r²SCAN gives the V_O-Mg_Hf associate in HfZrO4 (space group Pc) (O site, 2 Hf + 1 Zr neighbours at a mean 2.11 Å, net moment 0 μB at charge +2 and 1 μB at charge +1) (remark: one charge is never the lowest (negative U); one vibration describes it poorly; from an extrapolated curve; such barriers missed their lab check, and real ones can be far lower) a classical capture barrier from the configuration-coordinate curves (electron capture at charge +2) of 0.00 eV and a Marcus capture barrier (electron capture at charge +2) of 0.10 eV.

HISS predicts that the V_O-Sn_Ga associate in β-Ga2O3 (occupying the Ga(6 O, mean 2.00 Å) and O(4 Ga, mean 2.01 Å) sites, net magnetization 1 μB in charge state +2 and 0 μB in charge state +1, metastable configuration in charge states +2 and +1) (remark: one charge is never the lowest (negative U); the pair isn't bound at some charges; such barriers missed their lab check, and real ones can be far lower) has a classical capture barrier from the configuration-coordinate curves (electron capture at charge +2) of 0.21 eV and a Marcus capture barrier (electron capture at charge +2) of 0.11 eV.

HISS predicts that a substitutional Bi impurity at the Al site in alpha-alumina (total spin moment of 1 μB in the -1 charge state and 0 μB in the -2 charge state) (remark: such barriers missed their lab check, and real ones can be far lower) has a classical capture barrier from the configuration-coordinate curves (electron capture at charge -1) of 0.00 eV and a Marcus capture barrier (electron capture at charge -1) of 0.00 eV.